triclinic C5H4N2O3Se2 [P-1, #2] / rVV10 / m_e* 2.77 m_0
tetragonal AlCo4Pt4 [I4/mmm, #139] / r2SCAN / min. optical phonon freq. at Γ (imag. as negative) 99.91 cm⁻¹
cubic RhMnZrGe [F-43m, #216] / PET-OMat-S+D3(BJ) (machine-learned potential) / bulk modulus B 194 GPa
MnPt3Ni4 [P4/mmm], -0.5% biaxial strain in the (001) plane / r2SCAN (remark: not the ground state) / computed energy band gap 0.00 eV
rhombohedral SnCdO3 [R-3c, #167] / LAK / threshold energy for strong absorption (10 per micrometer) 3.643 eV / R(589 nm) 12.70 % / 589 nm refractive index 2.108 / extinction coefficient at 589 nm 0.004 / 193 nm refractive index 2.237 / extinction coefficient at 193 nm 0.532
L21 SnCo2Ti, biaxial ε_∥ = +3%, (110) plane / LDA / magnetization M 0.37 Bohr magnetons per atom [measured: unstrained SnCo2Ti (Fm-3m): saturation moment per atom 0.5 μB (low temperature compared to Tc, SQUID magnetometry)]
orthorhombic Na6Tl3SbAs2O12 [I222, #23] / HSE06 / atomic volume 16.4 Å³/atom
tetragonal ordered Ba2.5Sr1.5CaZn [I4mm, #107], I4mm chemical order, 53% hetero-pairs / rev-vdW-DF2 (remark: doubtful: it includes the strain energy of another functional's geometry) / formation energy -0.07 eV per atom